{"compound": "a-InGaZnO4 model prepared by cooling at 270 K/ps", "system": "Zn atom (bonded to 5 O at 1.94 to 2.24 Å), defect-free, quenched sample 3", "method": "r2SCAN", "remark": "such values missed their lab check; a learned potential made the glass", "⁶⁷Zn quadrupolar coupling constant C_Q [MHz]": 23.9, "quadrupolar asymmetry": 0.26}